- added hydrogen atom in amorphous Ta36Si14N50, ensemble average over cells: r2SCAN (remark: not checked against measurements; a cell of the glass isn't fully settled; the settled glass's own saddles weren't calculated, which makes the barrier unsure; a learned potential made the glass) ZPVE correction to the permeation activation energy, H2 gas reference 0.06 eV, zero-point correction to the activation energy of diffusion -0.04 eV